Computed values

Within DFT-r2SCAN, the oxygen vacancy with added hydrogen and fluorine near the interface between amorphous SiO2 and amorphous InGaZnO4 (model 2) (depth in a-InGaZnO4 = 1.2 Å, relative to interface 1) (remark: one site in one model; this method missed its lab check) is found to have an O–H interatomic distance, q = +2 of 0.970 Å, a harmonic O-H stretching-mode wavenumber (q = +2) of 3638 cm⁻¹, an anharmonic ν̃(O–H) stretch, charge state +2 of 3426 cm⁻¹, a harmonic O-D stretching-mode wavenumber in the +2 charge state of 2649 cm⁻¹ and an anharmonic O–D stretching-mode wavenumber (q = +2) of 2537 cm⁻¹.
Hf_In with added H near the a-Al2O3/a-In3GaZn2O8 interface (depth in a-In3GaZn2O8 = 2.4 Å, relative to interface 1) was studied in DFT-r2SCAN (remark: one site in one model; this method missed its lab check), where its O–H interatomic distance, q = +2 equals 0.972 Å, its harmonic O-H stretching-mode wavenumber (q = +2) equals 3642 cm⁻¹, its anharmonic ν̃(O–H) stretch, charge state +2 equals 3454 cm⁻¹, its harmonic O-D stretching-mode wavenumber in the +2 charge state equals 2651 cm⁻¹ and its anharmonic O–D stretching-mode wavenumber (q = +2) equals 2551 cm⁻¹.